Crystal, Space group, Case, Method, N(E) within ~0.2 eV of E_F [states/eV per atom]
tetragonal AgCdSb3, I4mm, "two-dimensional structure, 1L", r2SCAN+SOC, 0.383
Ga2Cu, -, "(110) film, about 10 Å thick, with Pt for the outermost Ga", PW91, 0.469
trigonal PtCu2(11-20) surface, P-3m1, 4.0 Å slab, GGA-PBEsol, 0.844
trigonal WAlN2(11-20) surface, P3m1, 9.0 Å slab, GGA-PBE, 0.269